{"formula": "Pb4SnSe4Te", "sg": "Cm", "case": "(010) surface, 6.5 Å film", "xc": "PBEsol", "surface energy [J/m²]": 0.49}
{"formula": "Sc2SiS", "sg": "R-3m", "case": "(11-20)-oriented surface, film 9.2 angstroms in thickness", "xc": "r2SCAN+rVV10", "work function [eV]": 4.12}
{"formula": "SrPtZn", "sg": "Pnma", "xc": "r2SCAN+SOC", "density of states within about 0.4 eV of the Fermi level [states/eV per atom]": 0.334}
{"formula": "Ba2Mg4GaSn3", "sg": "P-4m2", "case": "neutral Mg vacancy (site 3 of 3), 30-atom cell, from the pure elements", "xc": "PBEsol", "remark": "doubtful: the cell's symmetry or starting geometry may have kept it from a lower structure", "defect formation energy [eV]": 0.89}
{"formula": "InGa2AsSb2", "sg": "Cm", "case": "(010)-oriented surface, film 6.5 angstroms in thickness", "xc": "PBEsol", "surface energy [J/m²]": 0.55}
{"formula": "BaPbFeNbO6", "sg": "F-43m", "xc": "SCAN0", "theoretical band gap [eV]": 4.00}
{"formula": "B2 RhGa", "case": "(110)-oriented surface, film 8.5 angstroms in thickness", "xc": "r2SCAN", "surface energy [J/m²]": 1.36}
{"formula": "Sc6RuCo", "sg": "I4/mmm", "case": "V_Sc^0 (4-fold site), 32 atoms/cell", "xc": "r2SCAN", "remark": "doubtful", "net spin moment of the cell [μB]": 10.46}